When Bi2Ga2Sn [I4/mmm] is calculated with DFT-r2SCAN, the formation energy is 0.20 eV per atom.
We ran DFT-r2SCAN on BaCuGa2Pd [P4/nmm] and found that its formation energy is -0.48 eV per atom.
We ran optB88-vdW on SiO2 (silicon dioxide) [C2/m] (remark: doubtful: it includes the strain energy of another functional's geometry) and found that its formation energy is -2.71 eV per atom. As measured, SiO2 (c II, P3121) has a formation enthalpy of -910.7 kJ/mol (298.15 K, crystalline form stable below 848 K).
When As4Hf2NiPd3Zr [Cm] is calculated with DFT-PBEsol, the formation energy is -0.70 eV per atom.
When CsPdRbSe2 [Imm2] is calculated with DFT-r2SCAN, the formation energy is -1.05 eV per atom.
We ran WC on NbNi2Si2Ta [Pmn21] (remark: doubtful: it includes the strain energy of another functional's geometry) and found that its formation energy is -0.75 eV per atom.
We ran DFT-HSE06 on CrV11 [Cmmm] (remark: doubtful: it includes the strain energy of another functional's geometry) and found that its formation energy is 0.08 eV per atom.
We ran DFT-r2SCAN on AlN7Sc6 [C2/m] and found that its formation energy is -2.03 eV per atom.
When BF6K2 [Cm] is calculated with PET-MAD-S 1.6 (machine-learned potential), the formation energy is -2.76 eV per atom.
When AlGePSr2 [P21/m] is calculated with DFT-PBEsol, the formation energy is -0.72 eV per atom.
When STe2Zr [P21/m] is calculated with LAK (remark: doubtful: it includes the strain energy of another functional's geometry), the formation energy is -0.86 eV per atom.
We ran BEEF-vdW on Ru3CuAl2 [P-3m1] (remark: doubtful: it includes the strain energy of another functional's geometry) and found that its formation energy is -0.28 eV per atom.
When S5Se5Sn3Zr2 [Cm] is calculated with rVV10, the formation energy is -0.79 eV per atom.
We ran HSE06+D3(BJ) on Mo4Se6TeS [P1] and found that its formation energy is -0.60 eV per atom.
We ran GAM on Sr2FeNbO6 (strontium iron niobate) [P21/c] (remark: not the ground state; doubtful: it includes the strain energy of another functional's geometry) and found that its formation energy is -2.18 eV per atom.
When Pb4Se5Sr2Te [C2] is calculated with DFT-PBEsol, the formation energy is -0.99 eV per atom.